Computed values

We ran HSE06 on Fe on Al's site in InAl3P4 (space group P-43m) (an ordered alloy) (remark: this method missed its lab check) and found that its highest stable charge state is 0.00 e and its lowest stable defect charge state is -1 e. We ran HSE06 on Si<sub>i</sub> in InAlP<sub>2</sub> (space group P-4m2) (remark: a lower state may be missing; the guest may have taken a host atom's site; a charge may not be stable; this method missed its lab check) and found that its highest stable charge state is 4 e. When Ti<sub>Al</sub> in luzonite Ga<sub>3</sub>AlAs<sub>4</sub> (space group P-43m) (ordered alloy) is calculated with r2SCAN with HSE06 band edges (remark: this method missed its lab check), the highest stable charge state is 1 e and the lowest stable defect charge state is -1 e. We ran r2SCAN+rVV10 with HSE06 band edges on W<sub>Bi</sub> in BiSbTe<sub>3</sub> (space group P2/m) (ordered alloy) (remark: a charge may not be stable; a further charge may be stable; this method missed its lab check) and found that its highest stable charge state is 3 e and its lowest stable defect charge state is 0.00 e. When interstitial As in stibnite Sb2S3 (space group Pnma) is calculated with r2SCAN+rVV10 with HSE06 band edges (remark: a lower state may be missing; a charge may not be stable), the highest stable charge state is 5 e. We ran DD-RSH-CAM on Au<sub>i</sub> in Ge<sub>4</sub>SeS<sub>3</sub> (space group P-1) (ordered alloy) (remark: a lower state may be missing; this method missed its lab check) and found that its highest stable charge state is 1 e and its lowest stable defect charge state is -1 e. We ran r2SCAN with HSE06 band edges on C<sub>Ga</sub> in Ga<sub>7</sub>AlAs<sub>8</sub> (space group F-43m) (ordered alloy, Wyckoff position 4a, coordinated by 4 As at an average distance of 2.46 Å) (remark: a further charge may be stable; this method missed its lab check) and found that its highest stable charge state is 1 e and its lowest stable defect charge state is -1 e. When Ni<sub>i</sub> in zincblende InSb (space group F-43m) is calculated with HSE06 (remark: a lower state may be missing; a further charge may be stable; this method missed its lab check), the highest stable charge state is 1 e and the lowest stable defect charge state is 0.00 e. When Bi on C's site in B4C (space group Cm) (on the 2a site with 6 B neighbours at a mean 1.74 Å) is calculated with r2SCAN with HSE06 band edges (remark: this method missed its lab check), the highest stable charge state is 1 e and the lowest stable defect charge state is -1 e. When Au on Ta's site in ferroelectric LiTaO3 (space group R3c) is calculated with HSE06 (remark: the carriers may be the host's own; a charge may not be stable), the highest stable charge state is 4 e. When Br<sub>O</sub> in Dy<sub>2</sub>O<sub>3</sub> (space group Ia-3) is calculated with HSE06 (remark: a lower state may be missing; a further charge may be stable; this method missed its lab check), the highest stable charge state is 1 e. When Pd<sub>Mg</sub> in MgZnSe<sub>2</sub> (space group P-4m2) (ordered alloy) is calculated with HSE06, the highest stable charge state is 1 e and the lowest stable defect charge state is -1 e. We ran HSE06 on Au<sub>i</sub> in AlSb (space group F-43m) (remark: a lower state may be missing; a further charge may be stable; this method missed its lab check) and found that its highest stable charge state is 1 e and its lowest stable defect charge state is -1 e. We ran DD-RSH-CAM on I<sub>Se</sub> in cristobalite-like GeSe<sub>2</sub> (space group I-42d) (remark: this method missed its lab check) and found that its highest stable charge state is 1 e. When interstitial H in Al2SbAs (space group P-4m2) (an ordered alloy) is calculated with DD-RSH-CAM (remark: a lower state may be missing; this method missed its lab check), the highest stable charge state is 1 e and the lowest stable defect charge state is -1 e. We ran HSE06 on Pb on Cd's site in zinc-blende CdS (space group F-43m) (remark: a further charge may be stable) and found that its highest stable charge state is 2 e and its lowest stable defect charge state is 0.00 e.